Compound & Case & Method & Remark & Transition level above valence band of 4H-SiC (+2/+1) [eV] & Transition level above valence band of 4H-SiC (+2/0) [eV] & Transition level above valence band of 4H-SiC (+1/0) [eV] \\
\hline
Si vacancy with added 4 H near the interface of nitrided SiO2 on 4H-SiC(11-20) & 2.2 Å from interface 1, 4H-SiC side & HSE06 & one site in one model; one charge is only metastable; this method missed its lab check & -0.05 & -0.28 & -0.51 \\